According to MS-PBEl, a (110)-oriented surface of intermetallic TiCoAl in Cmcm, #63 (d_slab = 10.9 Å) has an average DOS within approximately ±0.2 eV of the Fermi level of 0.853 states/eV per atom.

According to SOGGA, a (11-20)-oriented surface of hafnium titanium nitride HfTiN in P3m1, #156 (d_slab = 9.3 Å) has an average DOS within approximately ±0.2 eV of the Fermi level of 0.824 states/eV per atom.